Calculated properties

Task: estimate the ωB97M-V//ωB97X-D3(BJ) result for the gas-phase dissociation ZnCl2(thf)⁻ → ZnCl2⁻ + THF (thf: tetrahydrofuran) (remark: not checked against measurements).
Answer: 0 K dissociation energy 0.27 eV

Q: What does ωB97M-V//ωB97X-D3(BJ) give for the YCl⁺ + Cl dissociation pathway of isolated YCl$_2$⁺ (remark: not checked against measurements)?
A: The 0 K dissociation energy is 4.90 eV.

Task: estimate the ωB97M-V//ωB97X-D3(BJ) result for the gas-phase dissociation Cu(acac)(CNMe)⁻ → Cu(CNMe)⁻ (as loosely held pieces) + acac (CNMe: methyl isocyanide, acac: acetylacetonato) (remark: not checked against measurements; the ion is at best metastable; a dipole-bound anion wouldn't show in this basis).
Answer: 0 K dissociation energy 3.50 eV

Q: What does ωB97M-V//ωB97X-D3(BJ) give for the gas-phase dissociation SiMe2(NH2)⁺ → SiMe2 + NH2⁺ (remark: not checked against measurements)?
A: The 0 K dissociation energy is 8.89 eV.

Q: What does ωB97M-V//ωB97X-D3(BJ) give for the dissociation of Mo(CO)4(PF3)⁺ into Mo(CO)3(PF3)⁺ and CO in the gas phase (remark: not checked against measurements; far from the other functionals)?
A: The 0 K dissociation energy is 1.41 eV.

Q: What does ωB97M-V//ωB97X-D3(BJ) give for the gas-phase dissociation SiCl2(NMe3)⁺ → SiCl(NMe3) + Cl⁺ (remark: not checked against measurements)?
A: The 0 K dissociation energy is 10.13 eV.

Q: What does ωB97M-V//ωB97X-D3(BJ) give for the gas-phase dissociation GeMe(CF3)⁺ → GeMe + CF3⁺ (remark: not checked against measurements)?
A: The 0 K dissociation energy is 2.90 eV.

Task: estimate the ωB97M-V//ωB97X-D3(BJ) result for the CoF⁺ + F dissociation pathway of isolated CoF$_2$⁺ (remark: not checked against measurements).
Answer: 0 K dissociation energy 2.70 eV